Computed values

| compound | functional | remark | result |
|---|---|---|---|
| amorphous silicon calcium oxynitride (Si$_{0.63}$Ca$_{0.37}$O$_{0.732}$N$_{0.599}$) | r2SCAN+rVV10 | a learned potential made the glass | density 2.894 g/cm³; Young's modulus 112 GPa; mean coordination of the cations 4.79; mean bond length 2.057 Å; formation energy -2.29 eV/atom |
| amorphous silicon zirconium oxynitride (Si$_{0.75}$Zr$_{0.25}$O$_{1.797}$N$_{0.135}$) | r²SCAN | a learned potential made the glass | static dielectric constant 7.03 |
| amorphous Si66Mg20Ge14 oxide | r2SCAN+rVV10 | a learned potential made the glass | density 2.629 g/cm³; Young's modulus 69.2 GPa; mean coordination of the cations 4.11; mean bond length 1.724 Å; formation energy -2.77 eV/atom |
| amorphous aluminum silicon oxynitride (Al$_{0.5}$Si$_{0.5}$O$_{0.803}$N$_{0.631}$) | r²SCAN | a learned potential made the glass | static dielectric constant 8.65 |